Calculated properties

| compound | symmetry | functional | remark | me* [m0] |
|---|---|---|---|---|
| ordered MgS0.2Se0.8 | I4/mmm | r2SCAN | doubtful | 0.31 |
| BeKSb | P-6m2 | HSEsol | - | 0.42 |
| S3Se3SnZr2 | P3m1 | vdW-DF3-opt2 | - | 0.44 |
| IrPbV | F-43m | mBEEF | - | 0.50 |